| compound | system | theory | remark | E_seg vs. substitutional solute in bulk CoSi (E_seg < 0: segregation favored) [eV] |
|---|---|---|---|---|
| copper substituting for cobalt at the coincidence interface of B20-structure CoSi(001) with Ta-terminated TaN(0001) of WC type | substitutional at the most loosely packed Co site, 1.54 nm² per solute, 8:21 supercell matching, rotation 0°, in-plane strain in TaN of -0.5% and -1.5% | DFT (r2SCAN) | not checked against measurements; an idealized interface, with no sites tried inside the TaN; r2SCAN probably overstates its magnetism; the host has moments that may be an artifact; the interface was relaxed in a higher electronic state | -0.38 |